sphalerite-type CdSe(1 1 0), 6.5 Å thick film | r²SCAN | CBM depth below vacuum: 4.0 eV [lab value: CdSe (P63mc): electron affinity = 4.95 eV (approximate value)]
monoclinic Al₂Co₃Cu₈Pt (Pm, #6) | HSE06 (remark: doubtful: the cell isn't fully relaxed) | average DOS within approximately ±0.4 eV of the Fermi level: 0.274 states/eV per atom | spin polarization ratio near the Fermi energy: -15.50 % | maximum site-projected spin moment: 2.260 μ_B | mixing enthalpy with respect to R3m Pt₂Cu₄Al and R3m Co₂Cu₄Al: -30.71 meV/atom
tetragonal ordered Cd₀.₄Hg₀.₄Zn₀.₂Se (I4̄m2, #119) | SG4 | calculated ε(lowest unoccupied) − ε(highest occupied): 0.000 eV
Mg3Y3PdCu2 (P-62m), (10-10) surface, 12.8 Å film | r²SCAN | mean nearest-neighbour distance: 2.798 Å | distance between the top and bottom atomic planes of the slab: 11.39 Å | shortest interatomic distance d_min: 2.672 Å
tetragonal AlGe₂Sc₃Se₂ (I4/mmm, #139) | SevenNet-0 (machine-learned potential) | E_form: -1.0 eV/atom
monoclinic In₂N₄ScY (P2₁/m, #11) | HSE06 | calculated maximum bandgap in the neighbourhood of the Fermi energy: 2.234 eV | calculated ε(lowest unoccupied) − ε(highest occupied): 2.234 eV
tetragonal AuCuIn₄ (P4/mmm, #123) | SevenNet-l3i5 (machine-learned potential) | elastic stiffness constant C44: 11.46 GPa | VRH Poisson's ratio: 0.398 | polycrystalline P-wave velocity: 2.926 km s⁻¹ | polycrystalline transverse sound velocity: 1.205 km s⁻¹ | θ_D from the mean sound velocity: 141.8 K
cubic GeHgSr₂(1 1 0) (Fm3̄m, #225), 5.5 Å thick film | r²SCAN | CBM depth below vacuum: 2.7 eV
tetragonal Bi₄SY₅ (I4/m, #87) | HSEsol | average DOS within approximately ±0.2 eV of the Fermi level: 0.209 states/eV per atom
cubic Nb₃Sn, silver replacing tin, 1 of 8 replaced | SCAN+rVV10 (remark: doubtful: it includes the strain energy of another functional's geometry) | substitution energy: 2.1 eV
rhombohedral Cd₆MgSe₃Te₄ (R3m, #160), neutral tellurium vacancy (site 2 of 4), 42-atom supercell, referenced to the pure elements | r2SCAN+D4 | E_f: 2.8 eV
A15 SnV₃, palladium replacing tin, 1 of 8 replaced | r2SCAN+rVV10 | substitution energy: 0.3 eV